Computed values

1. β-strontium imide, Na_Sr defect: HSE06 (+/-) CTL above the VBM 0.40 eV, (+/-) CTL below the CBM 2.77 eV
2. As1 Na1 O9 W2 in P2₁2₁2₁, N_O defect, Wyckoff position 4a (0.1, 0.75, 0.2): HSE06 (remark: further charges may be stable) (3+/-) CTL above the VBM 1.80 eV, (3+/-) CTL below the CBM 1.42 eV
3. wurtzite gallium arsenide, Se_As defect: r2SCAN with HSE06 band edges (+/0) CTL above the VBM 1.34 eV, (+/0) CTL below the CBM 0.01 eV [lab value: GaAs (F-43m): defect level below the conduction band 5.79 meV, or 0.00579 eV (for Se, donor, As site); GaAs (zincblende, F-43m): defect level below the conduction band 0.00589 eV (for Se, donor)]
4. wurtz-stannite Li₂CdSiS₄, F_S defect, Wyckoff position 4b at (0.22, 0.83, 0.88): HSE06 (+/-) CTL above the VBM 2.76 eV, (+/-) CTL below the CBM 1.10 eV
5. Ca3BN3 in P4/mmm, Ca vacancy, site 2h at 0.5 0.5 0.28: r2SCAN with HSE06 band edges (0/-) CTL above the VBM 0.05 eV, (0/-) CTL below the CBM 1.28 eV, (-/2-) CTL above the VBM 0.20 eV, (-/2-) CTL below the CBM 1.13 eV
6. wurtzite-derived Mg₂PN₃, V_Mg defect: HSE06 (remark: further charges may be stable) (-/2-) CTL above the VBM 1.18 eV, (-/2-) CTL below the CBM 3.88 eV
7. K₂UO₄ (potassium uranate) in I4/mmm, V_K defect: HSE06 (+/-) CTL above the VBM 0.67 eV, (+/-) CTL below the CBM 3.24 eV
8. ordered Bi₂Se₁.₅S₁.₅ in Pmc2₁, V_Se defect, Wyckoff position 2a (0, 0.05, 0.71): DD-RSH-CAM (remark: further charges may be stable) (2+/0) CTL above the VBM 1.39 eV, (2+/0) CTL below the CBM 0.22 eV
9. w-aluminum nitride, B_Al–Hf_Al center: PBE0 (2+/+) CTL above the VBM 0.56 eV, (+/0) CTL above the VBM 5.08 eV, (0/-) CTL above the VBM 5.43 eV
10. Ag1 Al1 Mg2 Se4 in I4̄2m, V_Se defect: HSE06 (2+/0) CTL above the VBM 1.16 eV, (2+/0) CTL below the CBM 1.75 eV, (0/-) CTL above the VBM 2.86 eV, (0/-) CTL below the CBM 0.05 eV
11. orthorhombic scandium molybdate, C_O defect, Wyckoff position 8d at (0.17, 0.36, 0.2): HSE06 (remark: further charges may be stable) (+/0) CTL above the VBM 3.48 eV, (+/0) CTL below the CBM 1.66 eV, (0/-) CTL above the VBM 3.75 eV, (0/-) CTL below the CBM 1.40 eV, (-/2-) CTL above the VBM 4.34 eV, (-/2-) CTL below the CBM 0.80 eV
12. θ-alumina, Hf_Al–Mg_Al center: HSE06 (+/0) CTL above the VBM 0.15 eV, (+/0) CTL below the CBM 6.42 eV, (0/-) CTL above the VBM 6.15 eV, (0/-) CTL below the CBM 0.42 eV, (-/2-) CTL above the VBM 6.17 eV, (-/2-) CTL below the CBM 0.40 eV
13. Dy2O3 in Ia-3, interstitial Mo: HSE06 (remark: further charges may be stable; 4f levels left out) (6+/5+) CTL above the VBM 0.39 eV, (6+/5+) CTL below the CBM 5.09 eV, (5+/4+) CTL above the VBM 1.10 eV, (5+/4+) CTL below the CBM 4.39 eV, (4+/3+) CTL above the VBM 1.29 eV, (4+/3+) CTL below the CBM 4.19 eV
14. defect chalcopyrite HgAl₂Se₄, Hᵢ defect: r2SCAN with HSE06 band edges (+/-) CTL above the VBM 1.98 eV, (+/-) CTL below the CBM 0.43 eV
15. Cs4Mg3H10 in Cmce, Cs vacancy, site 8f at 0 0.05 0.36: HSE06 (+/-) CTL above the VBM 1.90 eV, (+/-) CTL below the CBM 2.37 eV
16. Ba1 Bi2 O4 in C2/m, Pb_Bi defect, crystallographic site 4i, (x, y, z) = (0.1, 0, 0.81): HSE06 (+/0) CTL above the VBM 0.74 eV, (+/0) CTL below the CBM 2.98 eV, (0/-) CTL above the VBM 0.95 eV, (0/-) CTL below the CBM 2.77 eV